Computed values

Compound	Symmetry	Functional	Result
MgMn5Ti(PO4)6	P1	r2SCAN+U	computed E_g (direct) 1.50 eV
SrAgTeF	P4/nmm	HSE06	computed E_g (direct) 2.22 eV; computed E_g^SOC 1.98 eV; computed smallest direct gap including spin–orbit coupling (SOC) 1.98 eV